Simulation summary

Ta₂Ti₃Si (P6₃/mmc, no. 194)
functional: PET-OMat-S (machine-learned potential)
remark: doubtful: it relaxed to a cell whose proportions differ from the given one's by over 8%
B0: 142 GPa

Pt
functional: EAM (force field)
B0: 281 GPa
experiment: bulk modulus = 282.7 GPa (298 K)

Hf2SnGeO8 (P2/m)
functional: SevenNet-0 (machine-learned potential)
B0: 191 GPa

ordered Hg₀.₅Zn₀.₅S (P4/mmm, no. 123)
functional: PET-OMAD-S (machine-learned potential)
B0: 84 GPa

ScZn₃C₂ (P6/mmm, no. 191)
functional: PET-OMat-S (machine-learned potential)
B0: 125 GPa

YScIn₂N₄ (P4/mmm, no. 123)
functional: PET-OMAD-S (machine-learned potential)
B0: 168 GPa

InGaO₃ (R3̄, no. 148)
functional: MACE-MPA-0 (machine-learned potential)
B0: 171 GPa

Al₂Se₂Te (R3̄m, no. 166)
functional: PBE+D3
B0: 38 GPa

Lu₂Si₃N₄O₃ (P4̄2₁m, no. 113)
functional: MACE-MPA-0 (machine-learned potential)
B0: 154 GPa

TiTaSi₂ (P6̄m2, no. 187)
functional: PET-OMAD-S (machine-learned potential)
B0: 162 GPa

Pd
functional: DFT (r2SCAN)
B0: 189 GPa
experiment: bulk modulus = 180.8 GPa (300 K)

ordered AlP₀.₅As₀.₅ (Cm, no. 8)
functional: PET-OMat-S (machine-learned potential)
B0: 74 GPa

Ir
functional: DFT (PBEsol)
B0: 389 GPa
experiment: bulk modulus = 358 GPa (298 K)

Mo₃Ag (Pm3̄m, no. 221)
functional: EAM (force field)
B0: 154 GPa

Fe₆AgNi (P6̄m2, no. 187)
functional: MACE-MPA-0 (machine-learned potential)
B0: 129 GPa

B2 MgY, orthorhombic Pmma input geometry
functional: MEAM (force field)
B0: 45 GPa
experiment: bulk modulus = 42 GPa (Voigt average from measured stiffnesses)

HfSi5N8 (R-3m)
functional: GFN1-xTB (tight binding)
B0: 223 GPa

ordered Ge₀.₈₇₅Sn₀.₁₂₅ (P3m1, no. 156)
functional: MACE-MPA-0 (machine-learned potential)
B0: 67 GPa

ordered Ge₀.₂₅Si₀.₇₅ (P4̄m2, no. 115)
functional: LAK
B0: 90 GPa

HfTaNb₂N₄ (R3̄m, no. 166)
functional: MACE-MPA-0 (machine-learned potential)
B0: 321 GPa

La₅ScO₉ (R3, no. 146)
functional: MACE-MPA-0 (machine-learned potential)
B0: 83 GPa

P₂Se₃ (R3̄m, no. 166)
functional: PET-OMat-S+D3(BJ) (machine-learned potential)
B0: 37 GPa

zinc-blende ZnS (F4̄3m, no. 216)
functional: optB88-vdW
B0: 71 GPa
experiment: bulk modulus = 77.6 GPa (zincblende)

TiTa₂NbO₈ (C2/m, no. 12)
functional: PET-OMat-S (machine-learned potential)
B0: 207 GPa